Computed values

rutile SnO2 (space group P42/mnm), Fe on Sn's site, charge -1, spin 5/2, about D2h symmetry, nucleus: Sn with 6 O at 2.05 to 2.07 Å, 4.76 Å from the atom with the most spin, mean of 4 alike by DD-PBE0 on HSE06 geometries (remark: the isotropic part lacks core polarization) → ¹¹⁹Sn isotropic hyperfine parameter 0.61 MHz, anisotropic ¹¹⁹Sn hyperfine coupling constant b (A∥ = a + 2b) -0.25 MHz
alpha-quartz SiO2 (space group P3221), B on Si's site next to Sn on Si's site, charge 0, spin 1/2, about C1 symmetry, nucleus: Sn with 4 O at 1.90 to 1.97 Å, part of the defect, 1.97 Å from the atom with the most spin by r2SCAN on HSE06 geometries (remark: the isotropic part lacks core polarization) → ¹¹⁹Sn isotropic hyperfine parameter 265 MHz, anisotropic ¹¹⁹Sn hyperfine coupling constant b (A∥ = a + 2b) -8.73 MHz
InGaZnO4 (space group P2/m), Sn on Ga's site next to a vacancy of Zn, Ga and Zn ordered in rows, charge 0, spin 1/2, about C1 symmetry, nucleus: Sn with 5 O at 1.95 to 2.05 Å, part of the defect, 4.84 Å from the atom with the most spin by r2SCAN on HSE06 geometries (remark: this charge is never the stable one; the isotropic part lacks core polarization) → ¹¹⁹Sn isotropic hyperfine parameter 10.2 MHz, anisotropic ¹¹⁹Sn hyperfine coupling constant b (A∥ = a + 2b) -0.35 MHz
elemental silicon, complex of tin at a substitutional site and carbon at an interstitial site, charge -1, spin 1/2, about Cs symmetry, nucleus: Sn with 4 Si at 2.55 to 2.63 Å, part of the defect, 3.24 Å from the atom with the most spin by r2SCAN on HSE06 geometries (remark: probably depends on the cell's size; the isotropic part lacks core polarization) → ¹¹⁹Sn isotropic hyperfine parameter -538 MHz, anisotropic ¹¹⁹Sn hyperfine coupling constant b (A∥ = a + 2b) 28.0 MHz